Computed values

- bare Cu(111), Sn atom (in ClSn; bonded to Cl, and to 3 Cu of the surface) of reacted SnCl4 (split into Cl2Sn (on Cu) and 2 × Cl (on Cu)), coverage 1.14 per nm²: r2SCAN+rVV10 (remark: other products may be lower) r(Sn-Cl) 2.70 Å, shortest Sn–Cu_surf bond distance 2.71 Å, maximum Sn–Cu bond distance to the substrate 2.75 Å, height relative to the topmost heavy atom of the surface before adsorption 2.3 Å